DFT results

Task: estimate the rev-vdW-DF2//r2SCAN+rVV10 result for the etch step (*Si)SiF3 + HCl(g) → *SiH + SiClF3(g) (HCl breaking the last Si-Si back bond; once the site has reacted with 2 HF) on Si(100)-(2×1) passivated with one H per dimer atom (two per dimer) (in-plane supercell area: 1.18 nm2) (remark: not checked against measurements).
Answer: adsorption energy E_ads prior to reaction, with negative values for exothermic adsorption -0.17 eV and reaction energy from the separated reactants to the separated products, at the best site found -0.86 eV

Task: estimate the RPBE//r2SCAN+rVV10 result for the etch step (*O)2SnF2 + H2O(g) → (*O)SnF2(OH) + *OH (H2O breaking the Sn-O back bond; once the site has reacted with 1 HF; Sn in place of the reacting Si atom; the site also has a dative bond to *OH) on α-cristobalite SiO2(101) with 4.9 single silanols per nm² (1.63 nm² cell) (remark: not checked against measurements).
Answer: adsorption energy ΔE_ads of the unreacted species (more negative = more strongly bound) -0.44 eV and E_rxn (product minus isolated reactants) -0.04 eV